Simulation summary

cubic Bi2Ni (space group Fm-3m) by r2SCAN+rVV10 → E_form 0.09 eV/atom
Cs3Li2F5 (space group I213) by r²SCAN → E_form -2.89 eV/atom
monoclinic FeNaK3Cl6 (space group P2_1/m) by r2SCAN+U+rVV10 → E_form -1.83 eV/atom
hexagonal lanthanum sesquioxide by r²SCAN → E_form -3.70 eV/atom; vs lab value: formation enthalpy = -3.7 eV/atom (298 K)
orthorhombic In2Po2Te (space group Imm2) by r2SCAN+rVV10 → E_form -0.31 eV/atom
hexagonal AuSrP (space group P6_3/mmc) by HSE → E_form -0.98 eV/atom
Ca2TaN3 (space group C2/m) by GGA-PBE → E_form -1.22 eV/atom
cubic Ni6La6P17 (space group I-43m) by r²SCAN → E_form -1.04 eV/atom
NiVO3 (space group P-1) by r²SCAN → E_form -2.05 eV/atom
BaPtAs (space group P-6m2), no spin by r2SCAN+rVV10 → E_form -1.12 eV/atom
tetragonal Fe2NBr2 (space group I4/mmm) by r2SCAN+rVV10 → E_form -0.30 eV/atom
rhombohedral Cu4CaP2 (space group R-3m) by GGA-PBE → E_form -0.42 eV/atom